First-principles data

r²SCAN gives the (010) surface plane of Lu₈Y₇FeO₁₆(O₂)₈ in Cm a surface energy of 1.31 J/m2.
RPBE predicts that the (201̄) surface plane of Zr₂RhGe₂ in C2/m has an adsorption energy of O by RPBE of -1.365 eV.
r2SCAN+rVV10 predicts that Sc₆Ru₇Al₁₆ in Fm3̄m has a shear modulus of 78 GPa and a Young's modulus of 197 GPa.
r²SCAN gives the (112̄2) surface plane of Ti₂Be₃Zn in P6₃/mmc a work function of 4.18 eV.